DFT results

Q: What does DFT (PBEsol) give for In<sub>3</sub>BiTe (space group P2<sub>1</sub>/m)?
A: The frequency of the lowest Γ-point optical mode (negative values denote imaginary frequencies) is 20.20 cm-1.

Task: estimate the SCAN+rVV10 result for the neutral Al vacancy (V<sub>Al</sub>) in Hf<sub>3</sub>Au<sub>2</sub>Al (space group Fd-3m) (24-atom host supercell).
Answer: calculated energy separation between the highest filled and lowest empty states 0.000 eV

Task: estimate the DFT (PBEsol) result for a Sb-on-Zn substitution (Sb<sub>Zn</sub>) (site 4 of 5) in CdZn<sub>5</sub>Te<sub>6</sub> (space group P3m1) (substituted fraction x = 1/15) (remark: doubtful: two programs disagree under PBEsol).
Answer: cell spin magnetic moment 0.106 μ_B

Q: What does r²SCAN+rVV10 give for Au substituting for Ni in HfCoNiSi3 (space group R3m) (1 in 4)?
A: The energy of substitution is 1.03 eV.

Q: What does MACE-MPA-0 (machine-learned potential) give for a Sn-on-Al substitution (Sn<sub>Al</sub>) in Au<sub>5</sub>Al<sub>2</sub> (space group P-1) (substituted fraction x = 1/8)?
A: The energy of substitution is 0.75 eV.

Q: What does SCAN give for NaPb<sub>4</sub>B<sub>3</sub>N<sub>6</sub> (space group Im-3m)?
A: The calculated E<sub>gap</sub> is 0.00 eV.

Q: What does HSE06+D3 give for a 2D slab of SiS (silicon(II) sulfide) (space group Cmc2<sub>1</sub>) (4-layer slab)?
A: The calculated E<sub>gap</sub> is 0.90 eV.

Task: estimate the r2SCAN meta-GGA result for ZrTa<sub>5</sub>Nb<sub>4</sub> (space group P4/mmm).
Answer: cell volume per atom 18.6 Å³/atom